Compound	Symmetry	Case	Theory	Remark	Result	lab value
Ge2Sb2Te5(010) surface	Cm	slab thickness = 9.0 Å	PBEsol	-	surface energy 0.2 J/m²	-
Cs2SnBr2I4(101) surface	I4/mmm	slab thickness = 20.5 Å	HSE06@PBE	-	ionization potential 6.3 eV	-
ordered Ba0.5Ca0.5ZrO3(100) surface	Imm2	slab thickness = 5.9 Å	PBE	doubtful: the cells may differ in a second way, such as a distortion that only some of them made, so their differences needn't come from the stated change	calculated band gap 3.4 eV	-
scheelite-type RbTcO4(001) surface	I4_1/a	slab thickness = 13.1 Å	MS2	-	ionization potential 7.7 eV	-
HfSTe	P3m1	sheet, 3 layers	rev-vdW-DF2	-	cleavage energy 0.4 J/m²	-
Si3N4	-	thin film exposing the (0001) face, ~7 Å thick, outermost N replaced by Sb	r2SCAN	-	calculated smallest direct gap 1.813 eV	-
In2NS	R-3m	neutral missing nitrogen atom (VN), supercell size: 28 atoms, reference: pure elements	PBE	-	defect formation energy -0.7 eV	-
SnSiO4	Cmmm	neutral Sn-on-Si antisite, 24-atom cell, from the pure elements	PBE	doubtful: it includes the strain energy of another functional's geometry	defect formation energy 3.6 eV	-
ordered Cd0.5Zn0.5Te(11-20) surface	P3m1	slab thickness = 8.8 Å	PBE0@PBE	-	calculated band gap 3.2 eV	-
PbCdTe2	R-3m	Br substituting for Te, 1 in 14	PET-OMat-S (machine-learned potential)	-	substitution energy -1.0 eV	-
TiMoN2	P-6m2	substitutional carbon impurity at the nitrogen site (CN), biaxial ε_∥ = +0.8% on (0001), 5.56% C	PBE	-	lattice constant a 2.889 Å; lattice constant c 5.576 Å; mean distance from the doped site to its 6 nearest neighbours 2.176 Å; change in volume per atom 0.158 %	-
CuO(101) surface	P4_2/mmc	slab thickness = 10.2 Å	PBE	-	density of states within about 0.2 eV of the Fermi level 0.620 states/eV per atom	-
hcp Ni	P63/mmc	-	LDA	-	net moment 0.6 μB per atom	Ni (Fm-3m): saturation moment per atom 0.6 μB (bulk value)
VCoSi	F-43m	-	PET-OMat-S (machine-learned potential)	-	energy of formation -0.5 eV per atom	-
Ag4OF	P2/m	-	PBEsol	-	calculated band gap 0.0 eV	-
AlVTe4	P2/m	nanosheet, 2-layer	PBE+D3(BJ)	-	density of states within about 0.2 eV of the Fermi level 0.584 states/eV per atom; spin polarisation near the Fermi level 37.65 %	-
InGaAs2	P3m1	(11-20) surface, 4.1 Å film	BLYP	doubtful: it includes the strain energy of another functional's geometry	surface energy 0.2 J/m²	-
La2Ti2SiO9	C2/m	neutral O vacancy (site 1 of 7), 28-atom cell, from the pure elements	PBE	doubtful: it includes the strain energy of another functional's geometry	defect formation energy 5.2 eV	-
Zn6S5Se	P3m1	substitutional arsenic impurity at the sulfur site (AsS) (site 4 of 5), 1/15 substitution	PBEsol	-	substitution energy 2.6 eV	-
ZnSnS2	R3m	nanosheet, 3-layer	rev-vdW-DF2	-	calculated band gap 1.1 eV	-
hcp Ag(0001) surface	-	slab thickness = 7.3 Å	PBE	-	work function 4.6 eV	Ag (phase not stated): work function 4.3 eV (in vacuum)
HfTa2NbO8	Imm2	-	r2SCAN	-	density of states within about 0.4 eV of the Fermi level 0.298 states/eV per atom	-
ScNbC2	R-3m	(10-10) surface, 5.5 Å film	PBE	doubtful: it includes the strain energy of another functional's geometry	surface energy 3.5 J/m²	-
ordered In0.5Ga0.25Al0.25N	I-4	substitutional tin impurity at the indium site (SnIn) (site 2 of 2), 1/8 substitution	PBEsol	-	lattice constant a 4.740 Å; lattice constant c 9.311 Å; mean distance from the doped site to its 4 nearest neighbours 2.120 Å; change in volume per atom 0.685 %	-
Co3Cu3Al2(10-10) surface	R-3m	slab thickness = 4.7 Å	PBE	-	work function 4.4 eV	-
ordered Hf0.5Zr0.5SiC2	Cm	-	PET-MAD-S 1.6 (machine-learned potential)	-	shear modulus (Hill average) 60.15 GPa; Young's modulus (Hill average) 162.0 GPa; highest zone-centre vibration of the computed cell 896.2 cm⁻¹; energy of mixing from HfSiC2 and ZrSiC2 in the Cm structure -0.715 meV/atom; Poisson's ratio (Hill average) 0.346; longitudinal speed of sound in a polycrystal 6.462 km/s	-
ordered Ge0.75Si0.25(11-20) surface	P3m1	d_slab = 8.0 Å, hydrogen termination	r2SCAN	-	ionization potential 4.9 eV	-
LiCaIrH6	F-43m	-	PBE	-	lattice constant a 7.028 Å	-
ScInAl2N4	R-3m	(11-20) surface, 4.6 Å film	rev-vdW-DF2	doubtful: it includes the strain energy of another functional's geometry	surface energy 2.6 J/m²	-
ordered OsGe0.25Sn0.75	R3	-	PBE	-	volume 17 Å³ per atom	-
B2NP	P3m1	(11-20) surface, 4.3 Å film	HSE06@PBE	-	calculated smallest direct gap 1.581 eV	-
FeOCl-type HfNCl	-	neutral missing chlorine atom (VCl), supercell of 24 atoms	PBE0@PBE	-	calculated widest gap near the Fermi level 1.993 eV; calculated gap between filled and empty levels 1.614 eV; net spin moment of the cell 1 μB; largest spin moment on one atom 0.120 μB	undoped HfNCl (β, R-3m): band gap 3.5 eV (indirect, approximate)